Computed values

Calculations on Mg1 Pb1 S1 Se1 [P2/m] with PBEsol yield a mean bond length at the Mg site for 6-fold coordination of 2.711 angstrom.
With PBEsol, we obtain for Mg1 Pb4 Sn4 Te10 Zn1 [Pm] a mean bond length at the Mg site for 6-fold coordination of 3.026 angstrom and a mean bond length at the Zn site for 6-fold coordination of 3.019 angstrom.
Calculations on Ca1 Fe6 Mg1 O10 [Amm2] with r2SCAN yield a mean bond length at the Mg site for 6-fold coordination of 2.190 angstrom.